First-principles data

crystal & case & functional & remark & ΔE$_{mix}$ vs. isostructural 2D MgSbSe$_3$ and 2D MgSbS$_3$ [meV/atom] \\
\hline
Mg$_2$Sb$_2$SeS$_5$ & freestanding sheet & r2SCAN & doubtful: it includes the strain energy of another functional's geometry & 0.639 \\